Simulation summary

InGaZnO4 (amorphous, 6.9 surface OH per nm²), N atom (in C11H24N3Zr; bonded to 2 C and Zr) of reacted ZrCp(NMe2)3 (turned into C11H24N3Zr (with H from the slab, on Ga and O)), coverage 0.86 per nm² by r2SCAN ΔSCF on r2SCAN+rVV10 geometries (remark: not checked against measurements; one small patch, and a learned potential made the glass; the surface is metastable, as it has a lower form; other products may be lower) => core-level N 1s binding-energy shift (relative to N bonded to 2 C and Zr in gaseous ZrCp(NMe2)3, a mean over 3 such atoms) 0.58 eV, initial-state part of the N 1s shift (relative to N bonded to 2 C and Zr in gaseous ZrCp(NMe2)3, a mean over 3 such atoms) 1.46 eV, final-state (screening) part of the N 1s shift (relative to N bonded to 2 C and Zr in gaseous ZrCp(NMe2)3, a mean over 3 such atoms) -0.88 eV
Cu(CF3C(O)CC(CF3)O)(hfac) adsorbed on Al/Cu-terminated η2-CuAl(001) (axes b < c < a), hfac: hexafluoroacetylacetonate by r2SCAN+rVV10//rev-vdW-DF2 (remark: the same calculation in rev-vdW-DF2 missed its lab check; some starts fell apart, so it may be short-lived) => formation energy (against Cu(s), H2O(g), CH4(g), HF(g) and H2(g)) 16.59 eV
single Co adatom on the Mo_0.75Zn_0.25 top layer of Mo(110) by transition-state theory on r2SCAN+rVV10 (remark: not checked against measurements; the added element's arrangement is assumed) => rate per path of hopping in the easiest direction (25 °C) 40 s⁻¹, rate per path of hopping in the easiest direction (100 °C) 5800 s⁻¹, rate per path of hopping in the easiest direction (250 °C) 1.7e+06 s⁻¹, rate per path of hopping in the easiest direction (400 °C) 4e+07 s⁻¹
adsorbate-free Al(111) surface, ordered monolayer of the phosphonic acid C6H7O3P (R-PO(OH)2 → RPO3H* + ½ H2, R = phenyl) by r2SCAN+rVV10 on rev-vdW-DF2 geometries (remark: not checked against measurements; a thicker slab binds a little more weakly; a small difference, which magnifies errors) => reaction energy per added molecule (on going from 3.63 to 4.15 per nm², negative if favourable) -2.7 eV, reaction energy per added molecule (on going from 4.15 to 4.84 per nm², negative if favourable) -2.8 eV
amorphous In-Ga-Zn oxide (In:Ga:Zn = 3:1:1), In atom (with a share of the trapped electrons; neighbours O at 2.18, 2.19, 2.29 and 2.58 Å; nearest metal Zn at 2.72 Å; 2.22 Å from the defect) at an O vacancy holding one H (charge -1; as H on metal; the missing O was bonded to 2 In and 2 Zn; nearest metals Zn at 1.9 Å, In at 2.2 Å, In at 2.3 Å, Zn at 2.3 Å and Zn at 3.0 Å) by DFT-r2SCAN (remark: such values missed their lab check, which had only other elements; a learned potential made the glass; it may ionize in a larger cell; metals trap two of the electrons, and in HSE06 such forms are almost never as stable as charge +1; the sign means little, as η is near 1) => quadrupole coupling C_Q of ¹¹⁵In -320 MHz, field-gradient asymmetry η 0.93
[MoO(C2H6O7P2)(OH)(H2O)2](aq), distorted octahedral, doublet, ligand bound by 2 phosphoryl O, protonated at alcohol O and phosphoryl O ×2; ligand, in any protonation state: 1-hydroxyethane-1,1-diphosphonate by ωB97M-V/SMD//B3LYP-D4 with no outer waters => HOMO energy -9.643 eV, LUMO energy (may be a diffuse state) -0.647 eV, continuum solvation energy -215.2 kJ/mol, dipole moment 19.34 D
HBr adsorbed on the hydroxylated (1-102) surface of α-Al2O3 carrying 4.1 terminal and 4.1 bridging OH per nm², coverage 0.82 per nm², intact by r2SCAN+rVV10 (remark: at best metastable, as a reacted form is lower in r2SCAN+rVV10) => shortest bond from adsorbate Br to surface Al 2.83 Å, largest change in Br-H bond length on adsorption 0.013 Å
baddeleyite-type HfO2, carbon dopant on an oxygen site paired with a silicon dopant on a hafnium site (C_O–Si_Hf), on the O site with 4 Hf neighbours at a mean 2.20 Å, net spin 0 μB at charge 0 and 1 μB at charge -1 by DFT-r2SCAN (remark: it has rearranged away from the named sites; one charge is never the lowest (negative U); a lower electronic state was found; one vibration describes it poorly; the host also self-traps holes; such values missed their lab check) => emission width at 0 K (hole capture at charge -1) 0.46 eV